r²SCAN run on Al2AsSb [Pmn21], at 3 GPa finished: lattice parameter a = 4.121 angstrom, b = 7.151 angstrom, c lattice constant = 6.773 angstrom, D_calc = 4.171 g/cm³, average nearest-neighbor distance = 2.481 angstrom, d_min(Sb–first shell) = 2.596 angstrom
HSE06 run on cubic spinel germanium nitride, +2% [001] uniaxial strain finished: computed band gap = 3.32 eV